Computed values

extra H atom at an interstitial site near the amorphous Al2O3/amorphous InGa3Zn2O8 interface, site in a-Al2O3 at 5.7 Å from interface no. 2, bound to 1 O in the +1 state and to 2 Al in the -1 state by HSE06 (remark: one site in one model; one charge is only metastable; this method missed its lab check) => transition level above valence band of amorphous InGa3Zn2O8 (+1/0) 5.65 eV, transition level below conduction band of amorphous InGa3Zn2O8 (+1/0) -2.79 eV, transition level above valence band of amorphous Al2O3 (+1/0) 5.38 eV, transition level below conduction band of amorphous Al2O3 (+1/0) 0.06 eV
O vacancy with 2 N in place of 2 O beside it near the interface of amorphous HfO2 on amorphous InGa3Zn2O8, a-InGa3Zn2O8 side of interface 1, d = 0.7 Å by HISS (remark: one site in one model; the defect moves or rebonds away from this site; includes a wider rearrangement of the stack; the same calculation in HSE06 missed its lab check) => transition level above valence band of amorphous InGa3Zn2O8 (+4/+3) 2.31 eV